Simulation summary

Compound & Symmetry & System & Method & Remark & Result \\
\hline
4H-SiC(0001), with one OH on each top Si atom & - & ordered monolayer of the silanetriol C8H20O3Si (O-H* + R-Si(OH)3 → O-Si(OH)2R* + H2O, R = octyl), 4.07 molecules/nm², 1 per cell & BEEF-vdW on rev-vdW-DF2 geometries & this kind of calculation missed its lab check; on the hexagonally stacked one of this polytype's two terraces; such changes were mostly too negative; the silanes aren't cross-linked & work function shift relative to the uncoated surface, from the vacuum potential step in the absence of band bending 0.40 eV \\
AlCpI adsorbed on Al-terminated γ-TiAl(110) & - & - & optB88-vdW//rev-vdW-DF2 & the same calculation in rev-vdW-DF2 missed its lab check & formation energy referenced to solid Al and gas-phase CH$_4$, HI and H$_2$ 2.98 eV \\
amorphous In-Zn mixed oxide with a molar In-to-Zn ratio of 5:1 & - & O atom (bonded to 3 In and 1 Zn at 2.09 to 2.28 Å), defect-free, melt-quenched sample 2 & DFT-r2SCAN & such values missed their lab check; a learned potential made the glass; the sign means little, as η is near 1 & electric quadrupole coupling constant C_Q of the O-17 nucleus -1.82 MHz; electric-field-gradient (EFG) asymmetry η 0.97 \\
unsupported 8-cation-layer (011) slab cleaved from ferroelectric o-Hf$_{0.5}$Zr$_{0.5}$O$_2$ (Pca21) & - & polar axis c, Hf and Zr in alternate planes, at +1.5% biaxial strain, bare, faces named by its polarization as cut & r2SCAN+rVV10 & not checked against measurements; the film left that phase as it relaxed, and what it became depends on the search & ⟨M–O⟩ bond length of 3-coordinated O at the negative polar (P⁻) termination 2.16 Å; Bader charge averaged over O atoms bound to 3 cations on the face with negative polarization charge -1.32 e \\
moly disilicide & I4/mmm, tetragonal & silicon vacancy at a stacking fault on the (110) plane, fault vector 1/4[1$\bar{1}$1] & PBEsol on r2SCAN geometries & not checked against measurements & ΔE$_{seg}$ (site adjacent to the fault plane, nearest position, negative = segregation favored) -0.625 eV \\
single Cu adatom on Cu(111) with a 3:1 Cu:Zn mixed surface layer & - & - & r2SCAN+rVV10 & the added element's arrangement is assumed & shortest distance to an Cu atom at the transition state of the lowest-barrier hop 2.27 Å; height above the topmost atom of the clean surface at the saddle point of the lowest-barrier hop 1.70 Å; q$_{Bader}$ at the saddle point of the easiest hop 0.01 e; absolute value of the Hirshfeld-projected spin moment on the adatom, easiest-hop TS 0.00 Bohr magnetons \\
oxygen-transfer redox reaction Co(CO)2(NO)(g) + N2O(g) → CoO(CO)2(NO)(g) + N2(g) & - & - & transition-state theory with Eckart tunneling on PBE0-D3(BJ)//ωB97X-D3(BJ) & the same calculation in ωB97M-V missed its lab check on rates; spin-contaminated; a lower saddle may exist; one step's saddle wasn't found in DFT; needs a change of spin, so may be far slower & log10(k$_∞$/cm³ molecule⁻¹ s⁻¹) at 100 °C on the triplet surface -29.6; log10(k$_∞$/cm³ molecule⁻¹ s⁻¹) at 200 °C on the triplet surface -26.0; log10(k$_∞$/cm³ molecule⁻¹ s⁻¹) at 300 °C on the triplet surface -23.6; log10(k$_∞$/cm³ molecule⁻¹ s⁻¹) at 400 °C on the triplet surface -21.8 \\
gaseous Mo(NH2O)(OH)Br2 & - & - & r2SCAN-D4//ωB97X-D3(BJ) & the singlet is spin-contaminated, so the true gap may be twice this & singlet energy relative to the triplet 40.1 kJ/mol \\
amorphous Si$_3$N$_4$ surface with 4.3 NH$_2$ nm⁻² and 4.3 NH nm⁻² & - & reaction [C6H5S]* + HfCl4 → Cl* + [C6H5S]HfCl3 at a full inhibitor layer of benzenethiol (bound by PhSH + NH2* → C6H5S* + NH3; 3.4 per nm²), 1.16 nm² surface unit cell, gas-phase pressure of 10 Pa & transition-state theory on r2SCAN+rVV10 & not checked against measurements; its edge-sharing tetrahedra may be unusually reactive; one patch of a glass that a learned potential made; the slab has a lower form; with estimated vibrations & base-10 logarithm of the Arrhenius A factor for reaction from the adsorbed precursor state in s⁻¹ at 250 °C 10.8; log10 of the first-order rate constant for reaction of the adsorbed species, in s⁻¹, at 250 °C -8.7 \\
magnesium–bromine neutral-atom pair in isolation & - & lowest potential curve found, separated-atom asymptote set to zero & scalar-relativistic LDA & not checked against measurements & E$_{int}$ at R = 1.2 Å 34.53 eV; E$_{int}$ at R = 1.3 Å 23.16 eV; E$_{int}$ at R = 1.4 Å 14.88 eV; E$_{int}$ at R = 1.5 Å 8.907 eV; E$_{int}$ at R = 1.6 Å 4.682 eV; E$_{int}$ at R = 1.8 Å -0.225 eV \\
gas-phase ion-pair formation e⁻ + GeH2(tBu) → GeH(tBu)⁺ + H⁻ + e⁻ & - & - & B2GP-PLYP-D3(BJ)//ωB97X-D3(BJ) & not checked against measurements & 0 K thermochemical limit for the reaction 9.60 eV \\
CH$_3$C(CH$_3$)O on Ru(0001) & - & - & r2SCAN+rVV10//rev-vdW-DF2 & the same calculation in rev-vdW-DF2 missed its lab check on binding energies & adsorption Gibbs free energy ΔG$_{ads}$(T, p) at T = 200 °C and p = 10 Pa, harmonic approximation 0.05 eV; adsorption Gibbs free energy ΔG$_{ads}$(T, p) at T = 300 °C and p = 10 Pa, harmonic approximation 0.34 eV; adsorption Gibbs free energy ΔG$_{ads}$(T, p) at T = 400 °C and p = 10 Pa, harmonic approximation 0.62 eV \\
quartz (silicon(IV) oxide) & P3$_2$21, trigonal & $\mathrm{C_{Si}}$-$\mathrm{Cu_{i}}$ complex, charge 0, spin 1/2, about C2 symmetry, nucleus: Cu with 2 O at 1.78 Å and 1 C at 1.91 Å, part of the defect and with the most spin & PBEsol on HSE06 geometries & transition-metal guests' couplings missed their lab check; much of the isotropic part may be the PAW potential's error; the orbital term is left out, and may be large & ⁶³Cu isotropic hyperfine constant -111 MHz \\
adsorbed SiCl$_2$ on unpassivated Ge(100) with a p(2×2) buckled-dimer reconstruction & - & 0.78 intact molecules per nm² & r2SCAN+rVV10 & - & shortest interfacial Si-Ge bond, adsorbate Si to substrate Ge 2.46 Å; largest adsorption-induced change in Si-Cl bond length -0.017 Å \\
free-standing (110) slab of tetragonal (P42/nmc) ZrO$_2$ with 8 cation layers & - & both surfaces with 2 × (2 F in place of one O) per 26 Å² cell each, indexed to a 3.6 Å × 3.6 Å × 5.2 Å cell & PBEsol on r2SCAN+rVV10 geometries & not checked against measurements & polymorph energy of the bulk from which the slab was cut, measured from the monoclinic (P21/c) bulk 78.7 meV per cation \\
InGaZnO4 & P2/m & Sn on In's site next to a vacancy of Ga, Ga and Zn ordered in rows, charge -1, spin 1/2, on the In site with 6 O at a mean 2.19 Å, about C1 symmetry, nucleus: Zn with 4 O at 1.94 to 2.00 Å, 1.97 Å from the atom with the most spin & DFT-HSE06 & - & integrated spin magnetization in the atom's Voronoi volume 0.007 electrons; site-projected net spin of s character (PAW sphere) -0.004 electrons; l = 1 component of the spin population in the atom's PAW sphere -0.006 electrons; atomic d spin population ρ$_d$ (PAW sphere) 0.016 electrons \\
bare TiN(100) & - & reaction [C4H3S]* + Ru(tmm)(CO)3 → [C4H3S]Ru(tmm)(CO)2* + CO (Ru(tmm)(CO)3 = tricarbonyl(trimethylenemethane)ruthenium) at a full inhibitor layer of thiophene (bound by thiophene → C4H3S* + ½ H2; 3.9 per nm²), 1.78 nm² cell & rev-vdW-DF2//r2SCAN+rVV10 & not checked against measurements & transition-state level, with the zero of energy at the separated reactants 1.22 eV; activation barrier relative to the adsorbed state 1.80 eV; energy of the adsorbed products relative to the separated reactants 0.86 eV; reaction energy between isolated reactants and isolated products 0.81 eV \\
monoclinic hafnium(IV) oxide & P2$_1$/c, monoclinic & $\mathrm{Mg_{Hf}}$-$\mathrm{N_{O}}$ complex, charge +2, spin 1/2, on the O site with 3 Hf at a mean 2.08 Å, about C1 symmetry, nucleus: N with 2 O at 1.31 to 1.36 Å, 1 Mg at 2.03 Å and 1 Hf at 2.61 Å, part of the defect and with the most spin & PBEsol on HSE06 geometries & - & ¹⁴N Fermi contact hyperfine constant 14.6 MHz; dipolar hyperfine coupling T of ¹⁴N (A∥ = A$_{iso}$ + 2T) 29.8 MHz; e²Qq/h (¹⁴N) 4.74 MHz; integrated spin magnetization in the atom's Voronoi volume 0.499 electrons \\
LaMg2Pd & Cmcm & r2SCAN structure, axes a < c < b & DFT-PBEsol & - & ρ₀λ product along a (constant mean free path approximation) 13.8 ×10⁻¹⁶ Ω m²; (ρ₀λ)_b, constant mean free path 37.1 ×10⁻¹⁶ Ω m²; c-axis ρ₀λ figure of merit in the constant-mean-free-path approximation 20.7 ×10⁻¹⁶ Ω m²; resistivity times electron mean free path (same λ for all states, from the directional mean of the conductivity) 20.3 ×10⁻¹⁶ Ω m² \\
amorphous 1:3:2 indium-gallium-zinc oxide & - & Ga atom (with a share of the trapped electrons; neighbours O at 1.85, 1.85 and 1.86 Å; nearest metal In at 2.67 Å; 1.6 Å from the defect) at an O vacancy (charge 0; the missing O was bonded to 2 In, 1 Ga and 1 Zn; nearest metals In at 1.4 Å, Ga at 1.6 Å, In at 2.5 Å, Zn at 2.6 Å and Ga at 3.7 Å) & HSE06 ΔSCF on r2SCAN geometries & not checked against measurements; a learned potential made the glass & core-electron binding energy shift ΔCEBE of Ga 2p from the Ga mean in the defect-free film -0.52 eV \\
CH2CN adsorbed on Si-terminated NiSi2(111) & - & - & rev-vdW-DF2 & - & q$_{Bader}$(ads) -0.77 e; ΔΦ (after minus before adsorption) at one adsorbate per 1.15 nm² -0.45 eV; wavenumber of the stiffest harmonic adsorbate mode 3033 cm^-1 \\
Sc-substituted wurtzite AlN (8.33% cation-site substitution) & - & (0001) film, +1% biaxial strain, Al$_{44}$Sc$_4$N$_{48}$ SQS cell, homogeneous polarization switching via the h-BN-like structure & r2SCAN+rVV10 & not checked against measurements & polarization switching barrier 304.0 meV per formula unit; energy of the switched state referenced to the as-built state, dopants staying on the same sites 0.0 meV per formula unit \\
product complex of the gas-phase silylation CoCp2 + SiH4 → Co(SiH3)Cp + CpH & - & multiplicity = 2 & ωB97M-V//ωB97X-D3(BJ) & not checked against measurements & relative enthalpy at 298 K (vs. separated reactants) 55.0 kJ/mol \\
wurtzite beryllium monoxide & P6$_3$mc, hexagonal & $\mathrm{H_{i}}$-$\mathrm{H_{i}}$ complex, lowest-energy configuration for each charge state & DFT-HSE06 & not checked against measurements & hydrostatic strain-induced shift in formation energy for charge state q = 0 at ΔV/V = -1.5% 143 meV; hydrostatic strain-induced shift in formation energy for charge state q = 0 at ΔV/V = +1.5% -140 meV; strain-induced shift in formation energy under -2% in-plane biaxial strain on (001), charge state q = 0 305 meV; strain-induced shift in formation energy under +2% in-plane biaxial strain on (001), charge state q = 0 -303 meV; strain-induced shift in formation energy for the lowest-energy defect orientation, uniaxial stress along [100], -1% strain, q = 0 57 meV; strain-induced shift in formation energy for the lowest-energy defect orientation, uniaxial stress along [100], +1% strain, q = 0 -57 meV \\
gaseous LuMe3⁺ & - & doublet, cation of: trimethyllutetium & ωB97X-D3(BJ) & - & minimum Lu–C distance between central atom and ligand 2.214 Å; largest Lu–C separation between centre and ligand 2.575 Å; narrowest C–Lu–C angle 101 degrees; ∠(C–Lu–C)_max 103 degrees \\
the aqueous cleavage of the Si-Si bond of SiH2(OH)-SiF3 (a cluster model of silicon) by F⁻ & - & 3 further explicit waters, etchant at 1 mol/L, associative path & DLPNO-CCSD(T)/CBS//B3LYP-D4 plus ωB97M-V/SMD solvation & this method missed its lab check & Gibbs energy change ΔG for forming the prereaction complex from the separated reactants at 25 °C 21.9 kJ/mol; Gibbs free energy of the first transition state (Si-F bond formation) relative to the separated reactants at 25 °C 36.5 kJ/mol; G(first intermediate, adduct) − G(separated reactants) at 25 °C 4.1 kJ/mol; ΔG(TS2, Si–Si cleavage) vs. separated reactants at 25 °C 15.1 kJ/mol; Gibbs energy of the 2nd intermediate with respect to the infinitely separated reactants at 25 °C (bond ruptured, new group attached to the centre) 4.5 kJ/mol; G(Int3) − G(separated reactants) at 25 °C (Int3: bond cleaved, new group on the centre) 13.3 kJ/mol \\
amorphous In-Ga mixed oxide with a molar In-to-Ga ratio of 2:1 & - & In atom (bonded to 5 O; to 4 O without the defect; 3.46 Å from the defect) at interstitial H (charge -1; as H on metal; nearest metals In at 1.9 Å, In at 2.0 Å, In at 2.4 Å, Ga at 2.7 Å and Ga at 3.2 Å) & HSE06 on r2SCAN geometries & such values missed their lab check, which had only other elements; a learned potential made the glass; usually not the lowest form at this charge & C_Q(¹¹⁵In) -270 MHz \\
thermal ALD of NbSi2 on Si-terminated NbSi2(10-12) from NbF5, then SiH3CH3 & - & doses: 10 Pa for 2 s then 100 Pa for 10 s, with 5 s purges & a mean-field microkinetic model on optB88-vdW//rev-vdW-DF2 (worse than guessing on published processes) & this model missed its lab check; saturation is unsure, as dense layers rebuild the surface; self-limited growth, off the film's composition, with solid Nb6C5 favoured & net Nb loading per cycle at T = 100 °C 1.5 atoms/nm²; net Si loading per cycle at T = 100 °C 0.00 atoms/nm²; net Nb loading per cycle at T = 200 °C 2.9 atoms/nm²; net Si loading per cycle at T = 200 °C 0.00 atoms/nm² \\
the reaction Ru(cyclo[CH2CHCHCHCHCH])(CO)3* → Ru(CO)3* + cyclo[CH2CHCHCHCHCH]* on Ru/Si-terminated CsCl-type RuSi(110) & - & - & harmonic transition-state theory on optB88-vdW//rev-vdW-DF2 & the same calculation in rev-vdW-DF2 missed its lab check on barriers; only an estimate, as no saddle converged & log10(k$_f$/s⁻¹) at 200 °C 9.1; log10(k$_f$/s⁻¹) at 300 °C 9.9; log10(k$_f$/s⁻¹) at 400 °C 10.4; log10 k$_b$ (s⁻¹ per site, unit coverages) at 300 °C 3.6 \\
h-BN-like AlN with 29.2% Sc substitution on the cation sublattice, layers constrained to be planar & - & 0 GPa, Al$_{34}$Sc$_{14}$N$_{48}$ quasirandom supercell, single configuration & DFT-PBEsol & - & a lattice parameter 3.416 Å; cell length c 4.259 Å \\
hexagonal boron nitride & - & $\mathrm{O_{N}}$ defect & r2SCAN+rVV10 & - & net atomic charge of O from Bader analysis, defect charge state +1 -1.66 e; net atomic charge of O from Bader analysis, defect charge state -1 -1.63 e \\
gas-phase ligand exchange RhCp(CO)2 + AlH3 → RhH(CO)2 + AlH2Cp & - & - & ωB97M-V//ωB97X-D3(BJ) & - & Eckart tunnelling factor κ at 100 °C for the highest TS 1; Eckart tunnelling factor κ at 200 °C for the highest TS 1; Eckart tunnelling factor κ at 300 °C for the highest TS 1; Eckart tunnelling factor κ at 400 °C for the highest TS 1 \\